Task: estimate the rev-vdW-DF2//r2SCAN+rVV10 result for the reaction Ta(NtBu)(NMe2)3 → Ta(NtBu)(NMe2)2* + NMe2* (Ta(NtBu)(NMe2)3 = (tert-butylimido)tris(dimethylamido)tantalum) at a full inhibitor layer of aniline (bound by aniline → C6H6N* + ½ H2; 1.9 per nm²) on bare Ru(0001) (1.57 nm² cell) (remark: not checked against measurements).
Answer: reaction energy (from the separated reactants to the adsorbed products) -0.64 eV

Task: estimate the rev-vdW-DF2 result for the O-transfer step from adsorbed OOH to the Ir(111) surface, OOH* → OH* + O* (remark: not checked against measurements).
Answer: reaction energy (each species adsorbed separately) -2.59 eV

Q: What does rev-vdW-DF2 give for the reaction CH2CH(CH2)O* + O* → CH2CH(CH)O* + OH* on Mo(111) (remark: not checked against measurements)?
A: The reaction energy (each species adsorbed separately) is 0.44 eV.

Task: estimate the r2SCAN+rVV10 result for the reaction aniline → NHPh* + H* (by N-H scission, opening one of the surface's Si-O bonds) on low-cristobalite SiO2(101) carrying 4.9 surface-bound OCH3 species per nm² (supercell area of 1.63 nm²) (remark: not checked against measurements).
Answer: reaction energy (from the separated reactants to the adsorbed products) 0.84 eV

Task: estimate the r2SCAN+rVV10//rev-vdW-DF2 result for AlI* dissociation to Al* and I* on Al-terminated Al3Ta(110) (remark: this method puts whole depositions too far uphill; the surface itself rearranges).
Answer: reaction energy (each species adsorbed separately) -0.33 eV

Q: What does ωB97M-V//r2SCAN+rVV10 with a CCSD(T) cluster correction give for the etch step (*Si)SiCl3 → *SiCl + SiCl2(g) (SiCl2 leaving) on Si(111) covered by 1 ML H (one per top Si atom) (cell area 1.15 nm²) (remark: not checked against measurements)?
A: The reaction energy (to the adsorbed products, before desorption) is 1.66 eV.

Q: What does RPBE//rev-vdW-DF2 give for the formation of adsorbed Cp and SiH2 from adsorbed cyclo[CH(SiH2)CHCHCHCH] on silicon-terminated C49-TiSi2(021) (axis convention a < c < b) (remark: not checked against measurements)?
A: The reaction energy (each species adsorbed separately) is -0.08 eV.

Q: What does optB88-vdW//r2SCAN+rVV10 give for the reaction [C4H9S]* + MoO2Cl2 → Cl* + [C4H9S]MoO2Cl at a full inhibitor layer of butanethiol (bound by BuSH → C4H9S* + H*; 0.8 per nm²) on bare amorphous HfO2 (1.19 nm² cell) (remark: not checked against measurements; in the adsorbed product the ligand only bridges to the surface; one patch of a glass that a learned potential made)?
A: The reaction energy (from the separated reactants to the adsorbed products) is -1.72 eV.